First-principles data

Q: What does r²SCAN+rVV10 give for AgCd2GaSe2S2 in Cm (at 300 K)?
A: The median free path (heat carriers) is 8.9 nm, the median speed (heat carriers) is 1.4 km/s and the median lifetime (heat carriers) is 7.4 ps.